{"compound": "indium gallium oxide (amorphous, 2 In per 1 Ga)", "system": "In atom (bonded to 5 O at 2.05 to 2.23 Å), quenched structure 6, no defects", "method": "r2SCAN", "remark": "such values missed their lab check, which had only other elements; a learned potential made the glass; the sign means little, as η is near 1", "C_Q (e²qQ/h) of ¹¹⁵In [MHz]": 265, "ηQ": 0.99}
{"compound": "clean (10-10) surface of GaN", "system": "C atom (in CH3; bonded to 3 H, and to Ga of the surface; one of 2 alike) of reacted AlMe3 (split into CH3Al (on Ga and N) and 2 × CH3 (on Ga)), adsorption density 1.01 nm⁻²", "method": "PBEsol ΔSCF on r2SCAN+rVV10 geometries", "remark": "its lab check passed, but had no case like this; other products may be lower", "C 1s binding energy (referenced to the vacuum level of the adsorbate-free surface, calibrated to one measured line) [eV]": 288.52}
{"compound": "gas-phase oxidative addition of Si2H6 at Ir(hfac)(CO)2 to form Ir(SiH3)2(hfac)(CO)2", "system": "hfac: hexafluoroacetylacetonate", "method": "transition-state theory with Eckart tunneling on ωB97M-V//ωB97X-D3(BJ)", "remark": "this method missed its lab check on rates; may be far slower at low pressure", "decadic logarithm of the reaction rate constant in cm³ per molecule per second at 100 °C in the high-pressure limit": -25.3, "decadic logarithm of the reaction rate constant in cm³ per molecule per second at 200 °C in the high-pressure limit": -23.1, "decadic logarithm of the reaction rate constant in cm³ per molecule per second at 300 °C in the high-pressure limit": -21.7, "decadic logarithm of the reaction rate constant in cm³ per molecule per second at 400 °C in the high-pressure limit": -20.6}
{"compound": "gaseous Me2SO2", "system": "name: dimethyl sulfone", "method": "G0W0@ωB97X-D3(BJ)//ωB97X-D3(BJ)", "remark": "not checked against measurements", "binding energy of occupied level 12 counted down from the HOMO, degenerate levels counted once [eV]": 24.3, "binding energy of occupied level 13 counted down from the HOMO, degenerate levels counted once [eV]": 25.5, "binding energy of occupied level 14 counted down from the HOMO, degenerate levels counted once [eV]": 31.1, "binding energy of occupied level 15 counted down from the HOMO, degenerate levels counted once [eV]": 33.9}
{"compound": "ZrSiO4", "space_group": "I41/amd", "system": "N on O's site next to N on O's site, charge -1, spin 1/2, about C1 symmetry, nucleus: N with 1 Si at 1.66 Å and 2 Zr at 2.04 to 2.19 Å, part of the defect, 2.76 Å from the atom with the most spin", "method": "PBEsol on HSE06 geometries", "remark": "this charge is never the stable one", "¹⁴N isotropic hyperfine coupling constant [MHz]": 9.69, "¹⁴N anisotropic hyperfine constant b (A∥ = a + 2b) [MHz]": 9.85, "¹⁴N nuclear quadrupole coupling constant [MHz]": 1.66, "spin density integrated over the atom's Voronoi cell [electrons]": 0.208}
{"compound": "loss of one H atom from adsorbed RuH2(PF3)3 to the Al/Ru-terminated RuAl(110) surface, leaving RuH(PF3)3* and H*", "method": "r2SCAN+rVV10//rev-vdW-DF2", "remark": "the same calculation in rev-vdW-DF2 missed its lab check; the slab's lower magnetic state isn't used; the top lies below the separated reactants or products", "barrier height from the adsorbed reactant to the transition state [eV]": -0.01}
{"compound": "intact Ge–Si bond near the interface between SiO2 and Ge(001)", "system": "d = 0.2 Å from interface 2 into a-SiO2, first shell 2 Ge / 1 O / 1 Si", "method": "r2SCAN", "remark": "one site in one model; shallow levels aren't counted; a lower state of another sort isn't counted", "charge state of lowest formation energy over the whole Ge band gap [e]": 0.00}
{"compound": "molybdenum", "space_group": "Im-3m", "system": "Cl-S pair (Cl on Mo's site and S on Mo's site), 108 atoms in the defect-free supercell", "method": "RPBE on rescaled r2SCAN geometries", "remark": "not checked against measurements; the two sharing one site, which wasn't tried, may be lower; only an order of magnitude, with no vibrational entropy", "log10 of the equilibrium association constant K = [XY]/([X][Y]) in dilute solution at 100 °C (pair and free-solute concentrations per host atom)": 10.4, "log10 of the equilibrium association constant K = [XY]/([X][Y]) in dilute solution at 400 °C (pair and free-solute concentrations per host atom)": 5.7}